Crystal & Space group & Functional & Result \\
\hline
ZnHfO$_3$ & R$\bar{3}$ & MACE-MPA-0 (machine-learned potential) & mean atomic volume 11.9 Å3/atom \\
GdAl2 & Fd-3m & DFT-LDA & density of states within about 0.2 eV of the Fermi energy 0.421 states/eV per atom; spin polarisation near the Fermi level -12.30 %; maximum local spin moment 7.436 μ_B \\